First-principles data

Formula, Space group, Theory, Result
La8GeBi3Te4, "R-3m, No. 166", r2SCAN+rVV10, Bi quadrupolar coupling magnitude 44.0 MHz; highest ν_NQR(Bi) 7.18 MHz
MgAs2Te4, "R-3m, No. 166", r2SCAN+rVV10, As quadrupolar coupling magnitude 2.34 MHz; highest ν_NQR(As) 1.17 MHz